Relaxed structures from a DFT study of the aqueous cleavage of the Ge-N bond of GeF3-NHGe(OH)3 (a cluster model of the oxidised surface of a nitride of Ge) by HF with H3O⁺; 3 further explicit waters, its parts already together

They can include metastable forms and fragments. Learned potentials proposed many of the starting structures.

The reactants' complex (4 F, 2 Ge, 14 H, 1 N and 7 O atoms, charge +1, singlet), relaxed in B3LYP-D4 in a continuum of water:
28
pbc="F F F"
O 1.876 2.497 2.158
Ge 1.235 1.316 1.006
O 2.109 1.283 -0.545
O 1.505 -0.27 1.778
N -0.544 1.48 0.652
Ge -1.955 1.34 1.712
F -1.615 1.634 3.388
F -3.27 2.394 1.289
F -2.74 -0.228 1.734
F -1.365 1.54 -2.07
O 0.882 -2.246 0.204
O 1.664 -1.041 -1.928
O -1.688 -2.151 -0.108
O -1.027 -0.804 -2.457
H 1.671 3.415 1.912
H 2.083 2.128 -1.025
H 2.366 -0.355 2.223
H -0.794 1.556 -0.349
H -1.372 -1.294 -1.674
H 1.238 -1.866 -0.679
H 1.126 -1.547 0.897
H -0.134 -2.254 0.13
H 2.404 -1.364 -2.465
H 1.932 -0.167 -1.552
H -2.166 -2.995 -0.121
H -2.135 -1.594 0.557
H -1.234 0.529 -2.25
H -0.05 -0.934 -2.416

The products' complex (4 F, 2 Ge, 14 H, 1 N and 7 O atoms, charge +1, singlet), relaxed in B3LYP-D4 in a continuum of water:
28
pbc="F F F"
O -1.239 -2.092 -0.283
Ge 0.194 -2.37 0.662
O 1.486 -1.248 0.19
O 0.575 -4.079 0.545
N -0.2 -1.941 2.511
Ge -1.304 1.571 1.059
F -1.817 0.329 2.306
F -2.433 2.721 1.779
F -0.722 2.89 -0.078
F 0.328 1.503 1.743
O -1.846 0.504 -0.251
O 1.504 0.45 -1.816
O -0.891 0.822 -2.794
O 1.879 2.744 -0.829
H -1.515 -1.131 -0.263
H 2.367 -1.445 0.553
H 1.417 -4.324 0.966
H -0.708 -2.709 2.97
H 0.584 0.522 -2.231
H 0.657 -1.762 3.051
H -0.797 -1.087 2.552
H -1.561 0.795 -1.151
H 1.713 1.391 -1.416
H 1.465 -0.212 -1.059
H -1.257 0.14 -3.382
H 0.966 2.958 -0.536
H 2.101 3.403 -1.506
H -0.946 1.655 -3.292

An intermediate (4 F, 2 Ge, 14 H, 1 N and 7 O atoms, charge +1, singlet), relaxed in B3LYP-D4 in a continuum of water:
28
pbc="F F F"
O 3.503 1.464 -0.746
Ge 1.853 0.839 -0.66
O 1.517 0.434 -2.328
O 0.749 2.036 0.079
N 1.801 -0.662 0.508
Ge 0.192 -1.891 0.725
F 0.599 -2.63 -0.87
F -1.258 -2.93 0.948
F -0.209 -0.959 2.271
F 1.254 -3.018 1.651
O -0.879 -0.571 -0.24
O -0.96 -0.683 -2.838
O -2.913 0.798 0.864
O -0.749 1.548 2.104
H 3.841 1.765 0.114
H 0.629 0.049 -2.515
H 0.995 2.959 -0.105
H 2.048 -0.326 1.449
H -0.98 -1.543 -3.288
H -3.393 1.391 0.262
H 2.579 -1.275 0.231
H -1.696 -0.168 0.161
H -1.018 -0.704 -1.227
H -1.617 -0.129 -3.29
H -1.671 1.436 1.702
H -0.141 1.813 1.325
H -0.481 0.606 2.32
H -3.592 0.349 1.396

An intermediate (4 F, 2 Ge, 14 H, 1 N and 7 O atoms, charge +1, singlet), relaxed in B3LYP-D4 in a continuum of water:
28
pbc="F F F"
O 1.845 2.46 2.34
Ge 1.333 1.354 1.054
O 2.474 1.303 -0.327
O 1.285 -0.242 1.879
N -0.23 1.646 0.204
Ge -1.923 1.388 0.791
F -1.447 1.501 2.54
F -3.093 2.699 0.978
F -2.681 -0.198 1.13
F -2.513 1.186 -0.977
O 0.941 -2.152 0.179
O 1.373 -0.651 -1.919
O -1.633 -2.34 -0.214
O -1.227 -0.711 -2.194
H 1.881 3.386 2.048
H 3.405 1.199 -0.069
H 1.96 -0.359 2.568
H -0.132 1.676 -0.811
H -1.433 -1.447 -1.521
H 1.188 -1.664 -0.677
H 1.087 -1.469 0.925
H -0.055 -2.32 0.113
H 1.898 -0.959 -2.675
H 1.864 0.105 -1.51
H -2.116 -3.181 -0.258
H -2.13 -1.745 0.387
H -1.7 0.098 -1.837
H -0.223 -0.565 -2.144

An intermediate (4 F, 2 Ge, 14 H, 1 N and 7 O atoms, charge +1, singlet), relaxed in B3LYP-D4 in a continuum of water:
28
pbc="F F F"
O -0.709 2.582 1.061
Ge 0.58 1.448 1.381
O 1.699 1.437 -0.009
O 1.275 1.937 2.918
N -0.166 -0.326 1.544
Ge 1.028 -1.847 1.521
F -0.372 -2.961 1.371
F 1.545 -2.656 2.994
F 1.647 -2.378 -0.052
F 2.442 -0.707 1.671
O -1.835 1.792 -1.3
O -2.012 -0.761 -0.532
O 0.424 1.035 -2.262
O 0.058 -1.523 -2.215
H -1.178 2.393 0.208
H 2.437 0.814 0.126
H 2.005 1.364 3.209
H -0.891 -0.477 0.789
H 0.699 -1.956 -1.618
H -0.694 -0.363 2.43
H -2.163 0.889 -1.054
H -2.535 2.232 -1.808
H -2.749 -1.368 -0.363
H -1.436 -1.199 -1.198
H -0.495 1.403 -1.995
H 1.008 1.206 -1.455
H 0.317 0.02 -2.316
H 0.07 -2.027 -3.045

An intermediate (4 F, 2 Ge, 14 H, 1 N and 7 O atoms, charge +1, singlet), relaxed in B3LYP-D4 in a continuum of water:
28
pbc="F F F"
O 2.15 -2.625 1.485
Ge 1.474 -1.156 0.799
O 1.945 -1.103 -0.906
O 1.982 0.376 1.538
N -0.409 -1.085 1.068
Ge -1.719 -1.748 -0.335
F -2.86 -2.46 -1.528
F -0.515 -2.992 -0.717
F -2.847 -2.065 0.99
F 1.172 2.842 -1.512
O 0.549 0.683 -2.28
O -1.729 -0.126 -1.108
O -1.854 1.937 0.795
O 0.626 2.577 0.848
H 1.896 -2.778 2.412
H 1.966 -1.976 -1.337
H 2.945 0.519 1.527
H -0.665 -0.12 1.321
H -0.375 2.336 0.855
H 0.838 1.692 -1.941
H 1.174 0.026 -1.86
H -0.604 -1.642 1.912
H -2.396 -0.089 -1.818
H -0.336 0.454 -1.879
H -2.452 2.687 0.647
H -1.976 1.332 0.031
H 0.885 2.733 -0.156
H 1.134 1.771 1.153

An intermediate (4 F, 2 Ge, 14 H, 1 N and 7 O atoms, charge +1, singlet), relaxed in B3LYP-D4 in a continuum of water:
28
pbc="F F F"
O -0.568 1.433 2.456
Ge 0.075 -0.115 1.958
O 0.72 -0.818 3.436
O -1.177 -1.107 1.158
N 1.468 0.087 0.656
Ge 2.229 -1.496 -0.356
F 3.147 -0.328 -1.318
F 2.993 -2.868 -1.238
F 2.945 -2.048 1.167
F 0.394 1.923 -1.543
O -1.639 2.623 0.225
O -2.646 0.353 -0.433
O 0.56 -1.971 -0.824
O -0.807 -0.089 -2.259
H -2.203 -0.242 0.261
H 1.091 -1.708 3.314
H -0.751 -1.67 0.468
H 2.263 0.548 1.121
H -0.08 1.119 -1.911
H -0.969 1.938 1.705
H -2.11 3.471 0.2
H -0.905 2.684 -0.42
H 1.135 0.766 -0.049
H -2.379 1.307 -0.17
H -0.314 -0.85 -1.856
H 0.541 -2.836 -1.271
H -0.9 -0.269 -3.209
H -2.113 0.165 -1.267

An intermediate (4 F, 2 Ge, 14 H, 1 N and 7 O atoms, charge +1, singlet), relaxed in B3LYP-D4 in a continuum of water:
28
pbc="F F F"
O -2.655 0.654 0.796
Ge -1.436 -0.463 1.488
O -2.341 -1.512 2.589
O -0.189 0.447 2.402
N -0.632 -1.181 0.038
Ge 0.931 -2.082 0.013
F 2.482 -1.196 0.143
F 1.181 -3.802 -0.291
F 0.92 -2.368 1.801
F 0.631 2.214 -0.958
O 1.03 -1.879 -1.945
O -1.766 2.455 -0.816
O 1.184 0.461 -2.869
O 1.778 1.319 1.002
H -3.294 1 1.441
H -1.765 -2.084 3.124
H -0.486 0.84 3.24
H -0.708 2.339 -0.881
H 1.123 -0.907 -2.322
H 2.073 0.664 -3.199
H -1.024 -0.903 -0.862
H 1.303 1.722 0.159
H -2.149 2.303 -1.699
H -2.146 1.748 -0.183
H 1.693 -2.438 -2.385
H 2.232 0.495 0.708
H 1.031 1.018 1.631
H 1 1.135 -2.166

An intermediate (4 F, 2 Ge, 14 H, 1 N and 7 O atoms, charge +1, singlet), relaxed in B3LYP-D4 in a continuum of water:
28
pbc="F F F"
O 1.278 -1.438 -0.464
Ge 1.889 0.111 0.155
O 2.112 1.343 -1.115
O 3.462 -0.125 0.919
N 0.582 0.825 1.288
Ge -0.253 -0.203 2.606
F -1.986 -0.035 2.878
F 0.633 -1.494 3.415
F 0.095 0.953 3.94
F -1.293 1.879 -0.059
O -2.512 -0.677 -0.434
O -0.795 -1.601 1.297
O -0.124 1.529 -2.426
O -0.633 -0.951 -2.39
H 0.672 -1.327 -1.242
H 2.946 1.253 -1.61
H 3.446 -0.805 1.615
H -0.53 1.445 0.479
H -0.689 1.834 -1.669
H -3.451 -0.919 -0.399
H -2.469 0.292 -0.32
H 0.988 1.645 1.758
H -1.533 -1.288 0.677
H -0.047 -1.848 0.693
H 0.817 1.542 -2.043
H -0.351 0.519 -2.529
H -1.44 -1.005 -1.822
H -0.812 -1.455 -3.2

An intermediate (4 F, 2 Ge, 14 H, 1 N and 7 O atoms, charge +1, singlet), relaxed in B3LYP-D4 in a continuum of water:
28
pbc="F F F"
O -3.041 -0.204 -1.009
Ge -1.641 -1.072 -1.632
O -1.009 -2.277 -0.465
O -2.091 -1.833 -3.157
N -0.177 0.053 -2.042
Ge 0.365 1.469 -0.671
F -0.764 0.581 0.504
F -1.027 2.467 -1.262
F 1.495 2.185 -1.89
F 1.729 0.291 -0.149
O 0.826 2.66 0.669
O 1.557 1.772 2.858
O 1.323 -2.098 0.486
O 0.136 -0.325 2.89
H -2.814 0.284 -0.197
H -1.39 -3.166 -0.575
H -2.972 -2.244 -3.137
H -0.395 0.55 -2.916
H 1.262 2.195 1.914
H 0.376 -2.253 0.096
H 0.64 -0.535 -2.255
H 1.423 3.351 0.338
H 1.283 2.378 3.569
H 1.011 0.891 2.958
H 1.561 -1.136 0.252
H 0.666 -1.13 2.774
H -0.283 -0.166 2.016
H 1.95 -2.69 0.03

An intermediate (4 F, 2 Ge, 14 H, 1 N and 7 O atoms, charge +1, singlet), relaxed in B3LYP-D4 in a continuum of water:
28
pbc="F F F"
O 2.968 0.611 -1.947
Ge 1.631 0.972 -0.882
O 1.868 2.633 -0.384
O 0.024 0.853 -1.77
N 1.381 -0.275 0.515
Ge 0.736 -2.153 -0.057
F 0.147 -3.76 -0.613
F 2.303 -2.825 0.554
F 0.01 -2.369 1.614
F 1.535 -1.789 -1.678
O -2.168 0.244 0.867
O -1.113 -0.377 3.039
O -0.841 -1.283 -0.684
O -1.538 2.756 -1.508
H 2.931 -0.325 -2.222
H 1.239 2.932 0.296
H -0.452 -0.018 -1.497
H 0.721 0.122 1.198
H -2.461 2.46 -1.427
H -1.926 1.151 0.603
H -1.674 -0.403 0.228
H -0.663 -1.191 2.717
H -1.739 -0.666 3.723
H -1.771 0.052 1.83
H -1.405 -1.892 -1.189
H 2.27 -0.399 1.017
H -1.354 3.263 -0.699
H -0.659 1.676 -1.642
